Simulation summary

Crystal & Symmetry & System & Theory & Result \\
\hline
calcite-type GaBO$_{3}$ & - & (10$\bar{1}$4) facet & DFT (r2SCAN) & surface energy 0.87 J/m² \\
FeIr5 & Cmmm & (151) surface & r2SCAN+rVV10 & work function 5.25 eV \\